{"formula": "Nb5Pd2", "sg": "I4/mmm", "xc": "HSE06", "mean density of states in a window of roughly ±0.2 eV centred on EF [states/eV per atom]": 0.737}